First-principles data

TaTi₃Au₂ [#38]
functional: LDA
density of states within about 0.2 eV of the Fermi level: 1.006 states/eV per atom

CaSc₂Ni₃ [#123]
functional: HSE
volume: 17.2 Å³/atom

TaHfC₂ [#160]
functional: r²SCAN
volume: 12.0 Å³/atom

InYSn₂ [#123]
functional: LDA
volume: 23.9 Å³/atom